Computed values

Calculations on SiHI₂(ads) → SiI₂(ads) + H(ads) on HfSi(210) (Si termination, b < c < a setting) with rev-vdW-DF2 (remark: not checked against measurements; an adsorbate has partly split) yield a ΔrE for separately adsorbed species of 0.10 eV.
With RPBE//r2SCAN+rVV10, we obtain for the etch step *NH2 + *NH → *N + NH3(g) (NH3 forming from NH2 and a neighbouring NH; once the site has reacted with 3 HCl) on bare TiN(100) (1.16 nm² cell) (remark: not checked against measurements; other bonds change too; the initial surface may have a lower form; the reference surface relaxed to a lower form) a ΔEr for forming the separated products of -0.50 eV.
Calculations on the reaction CH3CH(CH3)CH3* → CH3C(CH3)CH3* + H* on Al/Ru-terminated RuAl(110) with rev-vdW-DF2 (remark: not checked against measurements) yield a ΔrE for separately adsorbed species of 0.21 eV.
With optB88-vdW//rev-vdW-DF2, we obtain for the reaction Ru(acac)2(CO)2* → Ru(CH3C(O)CHC(CH2)O)(acac)(CO)2* + H* on Ru(10-15) (acac: acetylacetonate) (remark: this method puts whole depositions too far uphill) a ΔrE for separately adsorbed species of -1.73 eV.
With r2SCAN+rVV10//rev-vdW-DF2, we obtain for CH₂NH₂* dissociation to CHNH₂* + H* at the (111) surface of platinum (remark: not checked against measurements) a ΔrE for separately adsorbed species of -0.12 eV.
With optB88-vdW//rev-vdW-DF2, we obtain for the surface reaction HfNCl₃_ads → HfCl₃_ads + N_ads on HfN(100) terminated by both Hf and N atoms (remark: this method puts whole depositions too far uphill) a ΔrE for separately adsorbed species of 2.85 eV.
Calculations on the reaction SiH2I* → SiH2* + I* on Sc/Si-terminated ScSi(010) (axes c < a < b) with rev-vdW-DF2 (remark: not checked against measurements; a bond is so stretched that an adsorbate may be little more than its pieces) yield a ΔrE for separately adsorbed species of -0.73 eV.
Calculations on the reaction Zr(NMe2)4 → Zr(NMe2)3* + NMe2* (dissociative adsorption) on bare monoclinic ZrO2(-111) (1.33 nm² cell) with RPBE//r2SCAN+rVV10 (remark: not checked against measurements; other bonds change too) yield a reaction energy ΔE (separated reactants → product) of 0.40 eV.
With rev-vdW-DF2, we obtain for the reaction Cu(cyclo[CH2CH2CHCHCH2CHCHCH])(hfac)* → Cu(hfac)* + cyclo[CH2CH2CHCHCH2CHCHCH]* on Al/Cu-terminated η2-CuAl(001) (axes b < c < a) (hfac: hexafluoroacetylacetonate) (remark: this method puts whole depositions too far uphill; close to its periodic image, so may depend on the cell's size) a ΔrE for separately adsorbed species of -0.20 eV.
Calculations on the reaction MoH2(cyclo[CCHCHCHCH])(Cp)* → MoH2(Cp)* + cyclo[CCHCHCHCH]* on Si-terminated hexagonal MoSi2(10-11) with r2SCAN+rVV10//rev-vdW-DF2 (remark: this method puts whole depositions too far uphill) yield a ΔrE for separately adsorbed species of -0.82 eV.
With r2SCAN+rVV10//rev-vdW-DF2, we obtain for Si₃H₈(a) → SiH₃SiH₂(a) + SiH₃(a) on Si-terminated CoSi₂(111) with 1.8 adsorbed PF₃ per nm² (in-plane cell area 1.12 nm²) (remark: not checked against measurements; an adsorbed state may be short-lived) a ΔrE for separately adsorbed species of -1.70 eV.
Calculations on the reaction Nb-O + HCl → Nb-Cl + H-O of one molecule with one Nb-O bond in Nb₂O₅ (amorphous) (lowest among the bonds of this kind examined) with PBE0-D3(BJ) on r2SCAN+rVV10 geometries (remark: the same calculation in r2SCAN+rVV10 missed its lab check on reaction energies; a learned potential made the glass; the search is unsure in glasses with a metal; the attacked bond doesn't fully break) yield an E(product) − E(empty glass) − E(free molecule) of -1.06 eV.